[SevenNet-0 (machine-learned potential)] ordered TlI0.5Br0.5 (P4/mmm, #123): lowest ω_opt(Γ) (< 0 if imaginary) = -43.17 1/cm
[MACE-MPA-0 (machine-learned potential)] BaSrFeBiSe6 (F-43m, #216): lowest ω_opt(Γ) (< 0 if imaginary) = -78.92 1/cm
[MACE-MPA-0 (machine-learned potential)] AuCuGa2O4 (P-6m2, #187): lowest ω_opt(Γ) (< 0 if imaginary) = 46.25 1/cm
[GGA-PBEsol] β-tin(IV) nitride: lowest ω_opt(Γ) (< 0 if imaginary) = 34.58 1/cm